DFT results

A15 V3Sb was studied in DFT (PBEsol), where its formation enthalpy equals -0.3 eV per atom. Ti3PbO [Pm-3m] was studied in DFT (r2SCAN), where its formation enthalpy equals -1.1 eV per atom. Zr2CrN [P6_3/mmc] was studied in optPBE-vdW (remark: not the ground state; doubtful: it includes the strain energy of another functional's geometry), where its formation enthalpy equals -0.7 eV per atom. ZnGa2SnN4 [Pm] was studied in RPA@r²SCAN, where its formation enthalpy equals -0.3 eV per atom. Within DFT (LDA), RbIn2GaI4 [P2/m] is found to have a formation enthalpy of -0.9 eV per atom. NiAgCu2Al6 [P3m1] was studied in PET-OMat-S (machine-learned potential), where its formation enthalpy equals -0.2 eV per atom. Within PET-OMat-S (machine-learned potential), ordered Ti0.5Zr0.5N [C2/m] is found to have a formation enthalpy of -1.8 eV per atom. Within MACE-MPA-0 (machine-learned potential), Al2BiO5 [C2/c] is found to have a formation enthalpy of -2.3 eV per atom.